Calculated properties

We ran GGA-PBEsol on CuZnCr4O8 (I-4m2) and found that its lattice constant a is 5.903 Å, its lattice constant c is 8.026 Å, its density is 5.521 g/cm³, its mean distance to the nearest neighbour is 1.952 Å, its shortest distance from Zn to its first shell of neighbours is 1.954 Å and its longest distance from Zn to its first shell of neighbours is 1.954 Å.